Computed values

When interstitial N near the interface of SiO2 on Si(001) (model 2) (1.3 Å into the Si from interface 1, bonded to 3 Si at charge +1, bonded to 3 Si at charge -1) is calculated with TASK (remark: one site in one model; includes a wider rearrangement of the stack; the defect moves or rebonds away from this site; the same calculation in HSE06 missed its lab check), the defect level (+1/-1) above E$_{V}$ of silicon is 0.53 eV.
We ran TASK on O_i near the interfaces of the HfO$_{2}$/SiO$_{2}$/Si(001) stack (0.6 Å into Si, measured from interface 1, the upper (001) Si face in contact with SiO$_{2}$, 2 Si bonds (q = 0), 2 Si bonds (q = -2)) (remark: one site in one model; one charge is only metastable; its rebonding leaves an atom further out short of a bond; the defect moves or rebonds away from this site; not converged with the cell's size; its depth differs with its charge; the same calculation in HSE06 missed its lab check) and found that its defect level (0/-1) above E$_{V}$ of silicon is 3.15 eV and its defect level (0/-2) above E$_{V}$ of silicon is 2.13 eV.